When Hf₂TaWSi₂ (space group P2₁/m, #11) (4 + 4 superlattice) is calculated with PET-OMat-S (machine-learned potential), the mean atomic volume is 17.2 Å^3/atom.
We ran PBEsol on ordered CuAsSe₀.₅S₀.₅ (space group Pmc2₁, #26) (1 + 1 superlattice) and found that its mean atomic volume is 20.0 Å^3/atom.
When Ta₆GaPt (space group Pm3̄, #200) is calculated with r2SCAN, the mean atomic volume is 17.3 Å^3/atom.
When La₂AgAuIn₆ (space group P4mm, #99) (1 + 1 superlattice) is calculated with HSE06, the mean atomic volume is 25.6 Å^3/atom.
When ordered Mg₀.₅Cd₀.₅Y₃Al₂ (space group P4/mmm, #123) (2 + 2 superlattice) is calculated with HISS, the mean atomic volume is 24.4 Å^3/atom.
We ran PBEsol on MgCdScN (space group P2/c, #13) (2 + 2 superlattice) and found that its mean atomic volume is 17.6 Å^3/atom.
When Ru₂BiSb (space group Pmc2₁, #26) (1 + 1 superlattice) is calculated with r2SCAN, the mean atomic volume is 19.5 Å^3/atom.
We ran HSE06 on ordered LaNiSn₀.₅Si₀.₅N (space group P4mm, #99) (1 + 1 superlattice) and found that its mean atomic volume is 16.5 Å^3/atom.
We ran SevenNet-0 (machine-learned potential) on Nb₃Zn (space group Pm3̄n, #223) and found that its mean atomic volume is 17.3 Å^3/atom.
We ran SevenNet-0 (machine-learned potential) on ZnRuPt₃ (space group P2/c, #13) (2 + 2 superlattice) and found that its mean atomic volume is 15.1 Å^3/atom.
We ran r2SCAN on MnV₂Mo (space group Immm, #71) and found that its mean atomic volume is 13.1 Å^3/atom.
When Ca4AgAuN2 (space group Amm2) (1 + 1 superlattice) is calculated with SG4, the mean atomic volume is 19.5 Å^3/atom.